Computed values

formula; symmetry; functional; remark; energy of mixing from Na4MoN2O2 and Na4MoN2S2 in the P-1 structure [meV/atom]
triclinic Na8Mo2N4SO3; P1, triclinic; r2SCAN; doubtful: the cell and its end members may not have kept one structure; 16.62